Calculated properties

[PBEsol] SrFe2Sb2 [P-3m1], on the lattice of SrMn2Sb2: average nearest-neighbor distance ⟨dNN⟩ = 2.662 angstrom, average Fe-site bond length (7 nearest neighbors) = 2.730 angstrom